- ZnHgSTe (space group P3m1), neutral Te vacancy, 36-atom cell, from the pure elements: PBE+D4 (remark: doubtful: it includes the strain energy of another functional's geometry) defect formation energy 1.99 eV
- SnBiSbTe4, substitutional As on the Te site (next to 3 Bi and 3 Sn) in a sheet, on 1 of 16 sublattice sites: DFT-PBE lattice constant a 4.391 Å, height between the outermost atoms 11.15 Å, mean distance from the doped site to its 6 nearest neighbours 3.067 Å, change in area per atom -0.862 %